r2SCAN gives a neutral Cu vacancy (site 1 of 4) in Pt3Cu7 [P-1] (30-atom cell) a mean outward relaxation of the nearest neighbours around the defect of -0.022 angstrom and a greatest distance moved by any host atom of 0.064 angstrom.

r2SCAN gives a neutral In vacancy in Cr₆InSi [Pm3̄, no. 200] (32 atoms per supercell) a mean outward relaxation of the nearest neighbours around the defect of -0.152 angstrom and a greatest distance moved by any host atom of 0.153 angstrom.

r2SCAN predicts that a neutral Sn vacancy (site 3 of 3) in Sn3Ge7Si6 [Cm] (32-atom cell) has a mean outward relaxation of the nearest neighbours around the defect of -0.754 angstrom and a greatest distance moved by any host atom of 2.653 angstrom.

r2SCAN gives a neutral Si vacancy (site 4 of 5) in ordered Zr₀.₂₅Ti₀.₇₅Si₀.₈₇₅Ge₀.₁₂₅ [Cm, no. 8] (32 atoms per supercell) a mean outward relaxation of the nearest neighbours around the defect of -0.018 angstrom and a greatest distance moved by any host atom of 0.106 angstrom.

r2SCAN predicts that a neutral O vacancy (next to 1 O) in Ag₆TeO₈ [R3̄, no. 148] (30 atoms per supercell) has a mean outward relaxation of the nearest neighbours around the defect of -0.665 angstrom and a greatest distance moved by any host atom of 0.665 angstrom.

HSE06 gives a neutral Se antisite on the Hg site (next to 4 S) in ordered Hg₀.₅Zn₀.₅S₀.₇₅Se₀.₂₅ [Cm, no. 8] (32 atoms per supercell) a mean outward relaxation of the nearest neighbours around the defect of 0.029 angstrom and a greatest distance moved by any host atom of 0.210 angstrom.

r2SCAN predicts that a neutral Ga antisite on the As site (site 4 of 5) in ordered In₀.₈₇₅Ga₀.₁₂₅P₀.₃₇₅As₀.₆₂₅ [P1, no. 1] (32 atoms per supercell) has a mean outward relaxation of the nearest neighbours around the defect of -0.008 angstrom and a greatest distance moved by any host atom of 0.087 angstrom.

r2SCAN predicts that a neutral In antisite on the Cu site in CuInCl₄ [I4̄, no. 82] (30 atoms per supercell) has a mean outward relaxation of the nearest neighbours around the defect of 0.638 angstrom and a greatest distance moved by any host atom of 0.656 angstrom.

r2SCAN gives a neutral Pd vacancy (site 2 of 4) in Ca₂ZrPd₉ [P4/mmm, no. 123] (24 atoms per supercell) a mean outward relaxation of the nearest neighbours around the defect of -0.023 angstrom and a greatest distance moved by any host atom of 0.165 angstrom.

r2SCAN gives a neutral Co vacancy (site 2 of 4) in TaNbW2Co8 [P3m1] (36-atom cell) a mean outward relaxation of the nearest neighbours around the defect of -0.079 angstrom and a greatest distance moved by any host atom of 0.088 angstrom.

r2SCAN predicts that a neutral Ca antisite on the Sr site in ordered Sr₀.₅Ca₀.₅Pd₂In [P6̄m2, no. 187] (32 atoms per supercell) has a mean outward relaxation of the nearest neighbours around the defect of -0.043 angstrom and a greatest distance moved by any host atom of 0.160 angstrom.

PBEsol gives a neutral Cu vacancy in Co3Cu [P4/mmm] (32-atom cell) a mean outward relaxation of the nearest neighbours around the defect of -0.033 angstrom and a greatest distance moved by any host atom of 0.058 angstrom.

r2SCAN predicts that a neutral Al vacancy (site 2 of 3) in InGa₃Al₃P₇ [R3m, no. 160] (42 atoms per supercell) has a mean outward relaxation of the nearest neighbours around the defect of 0.013 angstrom and a greatest distance moved by any host atom of 0.065 angstrom.

PBEsol gives a neutral P-on-Cu antisite in UCu2P2O10 [C2/m] (30-atom cell) a mean outward relaxation of the nearest neighbours around the defect of 0.180 angstrom and a greatest distance moved by any host atom of 0.677 angstrom.

PBEsol predicts that a neutral Pd-on-Mn antisite in Mg2MnPd3 [P-3m1] (36-atom cell) (remark: not the ground state) has a mean outward relaxation of the nearest neighbours around the defect of 0.082 angstrom and a greatest distance moved by any host atom of 0.086 angstrom.

r2SCAN gives a neutral Pd antisite on the Pt site in Co₃PtPd [R3m, no. 160] (35 atoms per supercell) a mean outward relaxation of the nearest neighbours around the defect of 0.002 angstrom and a greatest distance moved by any host atom of 0.022 angstrom.

HSE06 gives a neutral O vacancy (site 1 of 5) in Ba₂VPO₇ [Cm, no. 8] (33 atoms per supercell) a mean outward relaxation of the nearest neighbours around the defect of 0.296 angstrom and a greatest distance moved by any host atom of 0.314 angstrom.

r2SCAN gives a neutral Pd-on-Ag antisite in CaPd2Ag4 [I4/mmm] (28-atom cell) a mean outward relaxation of the nearest neighbours around the defect of -0.030 angstrom and a greatest distance moved by any host atom of 0.156 angstrom.

HSE06 predicts that a neutral H vacancy in LiH₃N₃C₃O₃Cl [R3m, no. 160] (28 atoms per supercell) has a mean outward relaxation of the nearest neighbours around the defect of -0.401 angstrom and a greatest distance moved by any host atom of 0.406 angstrom.

r2SCAN gives a neutral N vacancy (site 3 of 3) in ScInGaN3 [C2] (36-atom cell) a mean outward relaxation of the nearest neighbours around the defect of 0.006 angstrom and a greatest distance moved by any host atom of 0.322 angstrom.

r2SCAN predicts that a neutral Ga antisite on the La site in LaZr₂Ga₂ [I4/mmm, no. 139] (25 atoms per supercell) has a mean outward relaxation of the nearest neighbours around the defect of 0.084 angstrom and a greatest distance moved by any host atom of 0.093 angstrom.

r2SCAN predicts that a neutral Cd vacancy (next to 3 S and 1 Te) in ordered CdS₀.₅Te₀.₅ [Pmn2₁, no. 31] (32 atoms per supercell) has a mean outward relaxation of the nearest neighbours around the defect of -0.082 angstrom and a greatest distance moved by any host atom of 0.320 angstrom.

HSE06 predicts that a neutral Nb antisite on the Li site (site 1 of 3) in Li₅NbO₅ [C2/c, no. 15] (44 atoms per supercell) has a mean outward relaxation of the nearest neighbours around the defect of 0.011 angstrom and a greatest distance moved by any host atom of 0.243 angstrom.

r2SCAN predicts that a neutral Zn antisite on the Mg site in MgLaCuZn [F4̄3m, no. 216] (32 atoms per supercell) has a mean outward relaxation of the nearest neighbours around the defect of -0.024 angstrom and a greatest distance moved by any host atom of 0.038 angstrom.

r2SCAN predicts that a neutral Mg antisite on the Y site in Mg₃Y₃Pt₂Cu [P31m, no. 157] (27 atoms per supercell) has a mean outward relaxation of the nearest neighbours around the defect of -0.044 angstrom and a greatest distance moved by any host atom of 0.142 angstrom.

r2SCAN predicts that a neutral Cr vacancy in Hf₂TiCrN₄ [I4̄m2, no. 119] (32 atoms per supercell) has a mean outward relaxation of the nearest neighbours around the defect of 0.111 angstrom and a greatest distance moved by any host atom of 0.129 angstrom.

r2SCAN gives a neutral Zn antisite on the Mg site (next to 7 Mg, 1 Y and 6 Zn) in Mg₇YZn₅ [Cm, no. 8] (26 atoms per supercell) a mean outward relaxation of the nearest neighbours around the defect of -0.042 angstrom and a greatest distance moved by any host atom of 0.137 angstrom.

r2SCAN+rVV10 predicts that a neutral Ge vacancy (3-fold site) in Ge₂SbS₃ [P1̄, no. 2] (36 atoms per supercell) has a mean outward relaxation of the nearest neighbours around the defect of 0.047 angstrom and a greatest distance moved by any host atom of 0.345 angstrom.

HSE06 predicts that a neutral O vacancy (site 5 of 5) in Mg₂AsPO₇ [Cm, no. 8] (55 atoms per supercell) has a mean outward relaxation of the nearest neighbours around the defect of -0.187 angstrom and a greatest distance moved by any host atom of 0.624 angstrom.

r2SCAN gives a neutral O vacancy (next to 2 Ir and 4 Li) in Li₃IrO₄ [P1̄, no. 2] (32 atoms per supercell) a mean outward relaxation of the nearest neighbours around the defect of 0.022 angstrom and a greatest distance moved by any host atom of 0.171 angstrom.

r2SCAN predicts that a neutral Fe vacancy (site 1 of 4) in Fe5Ni3B4 [Amm2] (36-atom cell) has a mean outward relaxation of the nearest neighbours around the defect of -0.032 angstrom and a greatest distance moved by any host atom of 0.098 angstrom.

r2SCAN predicts that a neutral Rh-on-In antisite in Sc3RhIn3Sn2 [P31m] (27-atom cell) has a mean outward relaxation of the nearest neighbours around the defect of -0.093 angstrom and a greatest distance moved by any host atom of 0.217 angstrom.